{"formula": "Fe10Mo2Dy", "sg": "Immm", "case": "(011) face", "xc": "DFT (r2SCAN)", "surface energy σ [J/m2]": 2.2}
{"formula": "4H-Ge", "case": "(11-21) face", "xc": "DFT (r2SCAN)", "surface energy σ [J/m2]": 1.1, "experiment": "Ge (Fd-3m): surface energy 1.06 J/m² ({111} implied)"}
{"formula": "MoCo3Zn2S8", "sg": "P-43m", "case": "(210) face, no spin", "xc": "DFT (r2SCAN)", "remark": "may be polar", "surface energy σ [J/m2]": 1.1}
{"formula": "YCo", "sg": "I41/amd", "case": "(211) surface", "xc": "DFT (r2SCAN)", "surface energy σ [J/m2]": 1.4}
{"formula": "Mn2SiO4", "sg": "I-42d", "case": "(111) face", "xc": "DFT (r2SCAN)", "surface energy σ [J/m2]": 1.2}
{"formula": "MnGeO4", "sg": "Pmn21", "case": "(001) surface", "xc": "r²SCAN+U", "surface energy σ [J/m2]": 1.3}
{"formula": "FeSi", "sg": "C2/m", "case": "(31-1) face", "xc": "DFT (r2SCAN)", "surface energy σ [J/m2]": 1.9}
{"formula": "VLi2N2", "sg": "P42/nmc", "case": "(103) face", "xc": "DFT (r2SCAN)", "surface energy σ [J/m2]": 0.7}
{"formula": "Ni4VTi5", "sg": "P4/m", "case": "(111) face", "xc": "DFT (r2SCAN)", "surface energy σ [J/m2]": 2.2}
{"formula": "Ti5Mg5La6O24", "sg": "P-1", "case": "(001) face", "xc": "DFT (r2SCAN)", "remark": "may be polar", "surface energy σ [J/m2]": 1.4}
{"formula": "Mn3TiSc2Si3", "sg": "Amm2", "case": "(102) face", "xc": "DFT (r2SCAN)", "surface energy σ [J/m2]": 1.7}
{"formula": "InPtTb", "sg": "P-62m", "case": "(10-11) face", "xc": "DFT (r2SCAN)", "surface energy σ [J/m2]": 1.3}
{"formula": "CdSrCs2I6", "sg": "R3", "case": "(11-20) face", "xc": "r²SCAN+rVV10", "remark": "perhaps lowered by a distortion", "surface energy σ [J/m2]": 0.1}
{"formula": "Pt6FeTm", "sg": "P4/mmm", "case": "(111) face", "xc": "DFT (r2SCAN)", "surface energy σ [J/m2]": 2.0}
{"formula": "CuYS2", "sg": "P3m1", "case": "(11-20) face", "xc": "DFT (r2SCAN)", "surface energy σ [J/m2]": 0.8}
{"formula": "MoLiO2", "sg": "I41/amd", "case": "(101) face", "xc": "r²SCAN+U", "surface energy σ [J/m2]": 1.4}
{"formula": "InAuZn2O4", "sg": "R-3m", "case": "(11-20) face", "xc": "DFT (r2SCAN)", "surface energy σ [J/m2]": 1.1}
{"formula": "FeSi-type GaPt", "case": "(110) face", "xc": "DFT (r2SCAN)", "surface energy σ [J/m2]": 1.3}
{"formula": "AlMn3Y2", "sg": "R-3m", "case": "(0001) face", "xc": "DFT (r2SCAN)", "surface energy σ [J/m2]": 1.5}
{"formula": "SnInV6", "sg": "Pm-3", "case": "(201) face", "xc": "DFT (PBEsol)", "surface energy σ [J/m2]": 2.1}
{"formula": "Co3Mn2Si", "sg": "Cmmm", "case": "(132) face", "xc": "DFT (r2SCAN)", "surface energy σ [J/m2]": 2.3}
{"formula": "Re3Tl2Cl18", "sg": "P1", "case": "(010) face", "xc": "r²SCAN+rVV10", "remark": "may be polar", "surface energy σ [J/m2]": 0.1}
{"formula": "Bi2Pd", "sg": "I4/mmm", "case": "(001) face", "xc": "DFT (r2SCAN)", "surface energy σ [J/m2]": 0.2}
{"formula": "Cu3Co2Se4", "sg": "P-42m", "case": "(101) surface", "xc": "DFT (r2SCAN)", "surface energy σ [J/m2]": 0.4}
{"formula": "CsSrBi", "sg": "Pnma", "case": "(201) surface", "xc": "r²SCAN+rVV10", "surface energy σ [J/m2]": 0.4}
{"formula": "Mg2SrO3", "sg": "Immm", "case": "(011) face", "xc": "r²SCAN+rVV10", "surface energy σ [J/m2]": 1.4}
{"formula": "Cu7Ge8Sb5S24", "sg": "P1", "case": "(110) surface", "xc": "r²SCAN+rVV10", "remark": "perhaps lowered by a distortion", "surface energy σ [J/m2]": 0.5}
{"formula": "Ga2In3Cu3P2S6", "sg": "I-42m", "case": "(211) face", "xc": "r²SCAN+rVV10", "surface energy σ [J/m2]": 0.9}
{"formula": "LiAgSn2F10·2H2O", "sg": "P1", "case": "(011) face", "xc": "DFT (r2SCAN)", "remark": "perhaps lowered by a distortion", "surface energy σ [J/m2]": 0.2}
{"formula": "ZnGa2S4", "sg": "P-42m", "case": "(101) surface", "xc": "DFT (r2SCAN)", "remark": "may be polar", "surface energy σ [J/m2]": 0.8}
{"formula": "Fe2GeO5", "sg": "Pbam", "case": "(112) face", "xc": "DFT (r2SCAN)", "remark": "may be polar", "surface energy σ [J/m2]": 1.1}
{"formula": "RbF", "sg": "Cmcm", "case": "(131) surface", "xc": "DFT (r2SCAN)", "remark": "perhaps lowered by a distortion", "surface energy σ [J/m2]": 0.3}